Simulation summary

| crystal | symmetry | system | functional | remark | result |
|---|---|---|---|---|---|
| indium(III) chloride (InCl₃) | R3̄c | - | revTPSS | - | hole effective mass (harmonic mean over directions) 1.096 m₀ |
| GeSiO₄ | C2/m | at p = 3 GPa | PBE | - | hole effective mass (harmonic mean over directions) 1.264 m₀ |
| Sr2ZrHfO6 | Fm-3m | - | PBE | - | hole effective mass (harmonic mean over directions) 1.222 m₀ |
| KLaTi₂O₆ | P4/mmm | (001) plane strained biaxially by -1% | LDA | doubtful | hole effective mass (harmonic mean over directions) 1.168 m₀ |
| Sc₂Ge₂Te₅ | P3̄m1 | - | vdW-DF-C09 | - | hole effective mass (harmonic mean over directions) 0.777 m₀ |
| MoSe2 | - | sheet | PBE+SOC | - | hole effective mass (harmonic mean over directions) 0.601 m₀ |
| SrBaTi2O6 | P4/mmm | on the lattice of SrBaHf2O6 | PBE | doubtful | hole effective mass (harmonic mean over directions) 1.303 m₀ |
| BaSrZr2O6 | Cmcm | +0.8% biaxial strain in the (001) plane | r2SCAN | doubtful | hole effective mass (harmonic mean over directions) 2.081 m₀ |
| CsRbSnBr2Cl4 | I-4m2 | +4.5% shear strain between [100] and [001] | PBE | doubtful: the differences between the cells may be largely numerical noise or rounding | hole effective mass (harmonic mean over directions) 1.583 m₀ |
| RbTlBi₂O₄ | C2 | -2% axial strain in the [100] direction | PBE | doubtful | hole effective mass (harmonic mean over directions) 2.134 m₀ |
| Sr2TiSnO6 | Fm-3m | +1% biaxial strain in the (001) plane | PBEsol | doubtful | hole effective mass (harmonic mean over directions) 1.086 m₀ |
| K₂BiCPO₇ | P2₁/m | +4.5% uniaxial deformation along [100], cell otherwise fixed | optB88-vdW | doubtful | hole effective mass (harmonic mean over directions) 1.545 m₀ |
| rubidium aluminate (RbAlO₂) | Fd3̄m | (110) plane strained biaxially by +3% | PBE | doubtful | hole effective mass (harmonic mean over directions) 1.530 m₀; strain energy 16.51 meV/atom |
| W₂TeO₉ | P3̄m1 | - | PBEsol | doubtful | hole effective mass (harmonic mean over directions) 1.506 m₀ |
| K₆Si₂O₇ | P2₁/c | +2.4% axial strain in the [010] direction | PBEsol | doubtful | hole effective mass (harmonic mean over directions) 7.804 m₀ |
| yttrium oxide (Y₂O₃) | R3̄c | (112̄0) plane strained biaxially by -0.8% | WC | doubtful | hole effective mass (harmonic mean over directions) 1.814 m₀ |
| Al₃PAs₂ | Cc | - | WC | - | hole effective mass (harmonic mean over directions) 0.271 m₀; ΔE vs. Imm2 order -0.460 meV/atom |
| AgAlPCl | R3m | - | r2SCAN+D3(BJ) | doubtful | hole effective mass (harmonic mean over directions) 0.476 m₀ |
| Sr2ZrSnO6 | P4/mcc | - | LDA | doubtful | hole effective mass (harmonic mean over directions) 2.354 m₀ |
| MgZnSeTe | Pmm2 | - | PBEsol | - | hole effective mass (harmonic mean over directions) 0.309 m₀ |
| BaTiO₂S | Pm | - | LDA | - | hole effective mass (harmonic mean over directions) 0.593 m₀; Voigt–Reuss–Hill shear modulus 35.77 GPa; Hill-averaged Young's modulus 92.14 GPa; Poisson's ratio (Voigt–Reuss–Hill average) 0.288; longitudinal sound velocity vl (polycrystalline) 4.984 km s⁻¹ |
| Rb₂Na₂PBr | P4mm | - | MS2 | doubtful | hole effective mass (harmonic mean over directions) 0.547 m₀ |
| Ge₃Si₃N₈ | Cc | under biaxial strain of +1.5% in the (001) plane, other dimensions fixed | PBE | doubtful | hole effective mass (harmonic mean over directions) 1.471 m₀ |
| MgCdZnO₃ | P2₁ | (001) plane strained biaxially by +3% | PBEsol | doubtful: it relaxed to a cell whose proportions differ from the given one's by over 8% | hole effective mass (harmonic mean over directions) 1.503 m₀; strain energy 6.281 meV/atom; average in-plane stress (tensile positive) 1.964 GPa |
| lead metastannate (PbSnO₃) | Pca2₁ | - | PBEsol | doubtful | hole effective mass (harmonic mean over directions) 1.855 m₀ |
| InGa₄P₅ | I4̄ | - | LDA | - | hole effective mass (harmonic mean over directions) 0.186 m₀ |
| InGa7Se8 | P3m1 | - | r2SCAN+rVV10 | - | hole effective mass (harmonic mean over directions) 0.308 m₀ |
| lead metaniobate (PbNb₂O₆) | R3 | - | RPBE | - | hole effective mass (harmonic mean over directions) 2.055 m₀ |
| Cu₂ScAlO₄ | P3̄m1 | - | r2SCAN | doubtful | hole effective mass (harmonic mean over directions) 2.095 m₀ |
| W₃MoSe₈ | Imm2 | (010) plane strained biaxially by -1.5% | PBE | - | hole effective mass (harmonic mean over directions) 0.921 m₀ |
| CdZn5S3Se3 | Cm | -1% biaxial strain in the (001) plane | PBE | - | hole effective mass (harmonic mean over directions) 0.341 m₀ |
| Y₂HfTiO₇ | Cm | (010) plane strained biaxially by -1% | LDA+U | - | hole effective mass (harmonic mean over directions) 1.481 m₀ |